Computed values

At the r2SCAN meta-GGA level, monoclinic Ga₅Pd₂Mg₅ (space group #12) shows a width of hyperbolic range of 0.00 eV and a mean interband ε2 from 800 to 2500 nm of 51. At the r2SCAN meta-GGA level, tetragonal Al₃Au₄ScLa₂ (space group #115) shows a width of hyperbolic range of 0.00 eV and a mean interband ε2 from 800 to 2500 nm of 36. At the r2SCAN meta-GGA level, tetragonal BiGa₂Rh₅Y₂ (space group #127) shows a width of hyperbolic range of 0.00 eV and a mean interband ε2 from 800 to 2500 nm of 38. According to r2SCAN meta-GGA, hexagonal Sn₂Al₃NiCa₃ (space group #189) has a width of hyperbolic range of 0.00 eV and a mean interband ε2 from 800 to 2500 nm of 28. At the r2SCAN meta-GGA level, ZrNiAl-type AlPdY shows a width of hyperbolic range of 0.00 eV and a mean interband ε2 from 800 to 2500 nm of 36. At the r2SCAN meta-GGA level, tetragonal Zr₅H₈ (space group #87) shows a width of hyperbolic range of 0.00 eV and a mean interband ε2 from 800 to 2500 nm of 27. At the r2SCAN+rVV10 level, SrHfSb2 (space group R-3m) shows a width of hyperbolic range of 0.00 eV and a mean interband ε2 from 800 to 2500 nm of 14. According to r2SCAN meta-GGA, LaPt4Zn2Al (space group R-3m) has a width of hyperbolic range of 0.00 eV and a mean interband ε2 from 800 to 2500 nm of 42. According to r2SCAN meta-GGA, tetragonal Pd₄CaAs₂ (space group #136) has a width of hyperbolic range of 0.00 eV and a mean interband ε2 from 800 to 2500 nm of 48. At the r2SCAN meta-GGA level, orthorhombic Au₆La₅Sr (space group #65) shows a width of hyperbolic range of 0.00 eV and a mean interband ε2 from 800 to 2500 nm of 24. At the r2SCAN meta-GGA level, ScPt2Zn2 (space group P21/m) shows a width of hyperbolic range of 0.00 eV and a mean interband ε2 from 800 to 2500 nm of 36. According to r2SCAN meta-GGA, BaNi3Au2 (space group P6/mmm) has a width of hyperbolic range of 0.00 eV and a mean interband ε2 from 800 to 2500 nm of 30. At the r2SCAN meta-GGA level, Ta3NbRu (space group C2/m) shows a width of hyperbolic range of 0.00 eV and a mean interband ε2 from 800 to 2500 nm of 58. At the r2SCAN meta-GGA level, orthorhombic Ni₃Co₅ (space group #65) shows a width of hyperbolic range of 0.00 eV and a mean interband ε2 from 800 to 2500 nm of 37. According to r2SCAN meta-GGA, tetragonal TaZr₈ (space group #139) has a width of hyperbolic range of 0.00 eV and a mean interband ε2 from 800 to 2500 nm of 30. According to r2SCAN meta-GGA, Sr2IrSi (space group Amm2) has a width of hyperbolic range of 0.10 eV and a mean interband ε2 from 800 to 2500 nm of 18.